First-principles data

compound	space group	theory	(ρλ)_max (worst transport axis) [×10⁻¹⁶ Ω m²]
hR24-WB3	R-3m	r2SCAN	32.2